SevenNet-0 (machine-learned potential) run on CsRbNaYCl6 (F-43m) (remark: doubtful: the cell and its end members may not have kept one structure) finished: enthalpy of mixing ΔH_mix from the Fm3̄m end members Cs₂NaYCl₆ and Rb₂NaYCl₆ = 0.412 meV/atom